Simulation summary

With r2SCAN+rVV10, we obtain for IrRb₂BrCl₅ (I4mm) an electronic DOS at the Fermi energy of 0.66 per eV per atom. Calculations on NbTiCP (P6₃mc) with r2SCAN yield a volume of 13 Å^3/atom. Calculations on OsCoCe (Imma) with r2SCAN yield a volume of 17 Å^3/atom. Calculations on SnLa₄Te₂Se (P2/m) with r2SCAN+rVV10 yield an absorptive part of the interband relative permittivity at 0.5 eV of 14, an absorptive part of the interband relative permittivity at 0.75 eV of 5.7, an absorptive part of the interband relative permittivity at 1 eV of 3.8, an absorptive part of the interband relative permittivity at 1.25 eV of 4.3, an absorptive part of the interband relative permittivity at 1.5 eV of 6.6 and an absorptive part of the interband relative permittivity at 2 eV of 7.5. With r2SCAN, we obtain for RhAgNaCl₆ (P3̄1c) a V_zz(Na) of 0.32 ×10²¹ V/m², an EFG asymmetry parameter η at the Na site of 0.00, an absolute value of the nuclear quadrupole coupling constant of sodium of 0.803 MHz, a highest ν_NQR(Na) of 0.402 MHz, a V_zz(Ag) of -0.38 ×10²¹ V/m² and an EFG asymmetry parameter η at the Ag site of 0.00. Calculations on C14H24Br3CoN4 (P-1) with r2SCAN+rVV10 yield a distance to the convex hull of 146 meV atom⁻¹, a cohesive energy E_c of 4.37 eV/atom and a calculated density of 2.11 g/cm³. Calculations on Co2Ta9Se6 (P-62m) with r2SCAN yield a V_zz(Co) of 0.52 ×10²¹ V/m², an EFG asymmetry parameter η at the Co site of 0.00, an absolute value of the nuclear quadrupole coupling constant of cobalt of 5.24 MHz and a highest ν_NQR(Co) of 1.12 MHz. With r2SCAN, we obtain for Co₄Fe (I4/m) a Bader volume averaged over Fe sites of 10.6 Å3 and a Bader volume averaged over Co sites of 11.3 Å3. With r2SCAN, we obtain for the 119Sn Mössbauer parameters of SnAlZr₄N₂ (P6̄m2) a δ(Sn) relative to CaSnO₃ or SnO₂ of 1.99 mm/s, a quadrupole splitting (QS) at the Sn site of 2.31 mm/s, a V_zz(Sn) of -27.9 ×10²¹ V/m² and an EFG asymmetry parameter η at the Sn site of 0.00. With r2SCAN+rVV10, we obtain for BiAsSe (C2/m) a calculated density of 7.30 g/cm³. With r2SCAN+rVV10, we obtain for C₁₃H₁₉N₃S₂ (P1̄) a theoretical smallest direct band-gap energy E_g,dir of 2.11 eV. Calculations on Ca₃Na₃IO₈ (R3̄m) with r2SCAN yield a r2SCAN E_g w/o SOC of 1.49 eV. With r2SCAN+rVV10, we obtain for EuCsI₂Cl (P4/mbm) a nearest-neighbour Eu–Cl distance of 2.77 Å, a nearest-neighbour Eu–I distance of 3.18 Å and a nearest-neighbour Cs–I distance of 4.07 Å. Calculations on BeAs₂ (P2₁/c) with r2SCAN yield an average Be Bader charge of 1.56 e and an average As Bader charge of -0.78 e. With r2SCAN, we obtain for Ga₂AgPd₈ (C2/m) a gallium 4p occupation number per atom of 2.0 and a centroid of the occupied Ga 4p PDOS (E_F = 0) of -3.99 eV. Calculations on Sn₃In₂Mg₂ (Cmmm) with r2SCAN yield an electronic DOS at the Fermi energy of 0.43 per eV per atom. Calculations on Al₃Zn₄AuSr₂ (P4̄m2) with r2SCAN yield a real part of the dielectric function at 633 nm of -8.6 and an ε″(633 nm) of 19. With HSE06, we obtain for CuRbBr₆ (P1̄) a theoretical energy band gap of 0.7 eV. Calculations on NpNaK₂F₆ (P2₁/c) with r2SCAN+U yield a fully spin-polarised energy range at the top of the valence band of 5.02 eV and an E_CBM(opposite spin) − E_CBM of 0.16 eV. With r2SCAN, we obtain for Sc3NiAu2Zn3 (P-62m) a scandium 3d occupation number per atom of 2.0, a centroid of the occupied Sc 3d PDOS (E_F = 0) of -2.13 eV, a nickel 3d occupation number per atom of 9.0, a centroid of the occupied Ni 3d PDOS (E_F = 0) of -1.87 eV, a gold 5d occupation number per atom of 9.6 and a centroid of the occupied Au 5d PDOS (E_F = 0) of -5.46 eV. With r2SCAN+rVV10, we obtain for C₁₃H₁₃NOSe (P1̄) a formation enthalpy of -0.1 eV/atom. With r2SCAN, we obtain for Ca2In7Sn2 (C2/m) a V_zz(Ca) of 0.85 ×10²¹ V/m², an EFG asymmetry parameter η at the Ca site of 0.43, an absolute value of the nuclear quadrupole coupling constant of calcium of 0.835 MHz, a highest ν_NQR(Ca) of 0.176 MHz, a V_zz(Sn) of 17.7 ×10²¹ V/m² and an EFG asymmetry parameter η at the Sn site of 0.55. With r2SCAN, we obtain for Ni₇Co₂La₃ (R3̄m) an electronic DOS at the Fermi energy of 0.84 per eV per atom. With r2SCAN+rVV10, we obtain for CrAsSe₃ (Pnma) a mean-field critical temperature of 244 K, a Curie–Weiss θ of 244 K and a total magnon bandwidth W_mag of 65 meV.